Task: estimate the HSE06 hybrid DFT result for W on Ga's site in wurtzite GaN [P63mc] (charge +1, spin 1, about C3v symmetry, nucleus: Ga with 4 N at 1.94 to 1.98 Å, 3.28 Å from the atom with the most spin, mean of 3 alike) (remark: the isotropic part lacks core polarization).
Answer: isotropic hf interaction constant a of ⁶⁹Ga 42.8 MHz and ⁶⁹Ga anisotropic hyperfine parameter b (A∥ = a + 2b) 2.38 MHz